Simulation summary

formula  space group  case  method  remark  substitution energy E_sub [eV]
C15 HfZn2  -  In dopant on a Zn site (InZn), 1 in 16  PBE  -  0.36
CrF3  R-3c  Ti dopant on a Cr site (TiCr), 1 in 8  PBEsol  -  -3.10
Sn4S3Se5  Pm  P dopant on a S site (PS) (site 1 of 3), 1 in 6  r2SCAN+D3(BJ)  doubtful  2.13
MoN  P31c  O dopant on a N site (ON) (site 2 of 2), 1 in 16  LDA  -  -1.19
RuIr3Ni2Si3  P3m1  Al substituting for Ir (next to 3 Ni, 1 Ru and 6 Si), 1 in 12  r2SCAN  -  0.76
HfSn2S5Se  P3m1  Sb substituting for Se, 1 in 4  PBE+D3(BJ)  -  1.42
NaHF2  I4/mcm  Mg dopant on a Na site (MgNa), 1 in 8  PET-MAD-S 1.6 (machine-learned potential)  -  1.18
Ti7WC4  R3m  B dopant on a C site (BC) (next to 6 Ti), 1 in 8  PET-MAD-S 1.6 (machine-learned potential)  -  1.63
Cd3HgSe4  P3m1  Ga dopant on a Cd site (GaCd) (site 1 of 3), 1 in 12  PBE+D3  doubtful: it includes the strain energy of another functional's geometry  0.50
Cd5ZnS5Se  P2  Sb dopant on a S site (SbS) (site 2 of 3), 1 in 10  PBE+D3(BJ)  doubtful: it includes the strain energy of another functional's geometry  2.54
CdO  P42/mnm  N dopant on an O site (NO), 1 in 16  PBEsol+D3  doubtful: it includes the strain energy of another functional's geometry  4.19
Ge3C  P3m1  Si substituting for Ge (site 6 of 6), 1 in 24  LDA  doubtful: it includes the strain energy of another functional's geometry  -0.14